compound & symmetry & theory & density of states within about 0.2 eV of the Fermi level [states/eV per atom] \\
\hline
Ir3RhPt2 & P3m1 & HISS & 1.009 \\
tetragonal Pd$_5$Au & P4/mmm & vdW-DF3-opt1 & 1.820 \\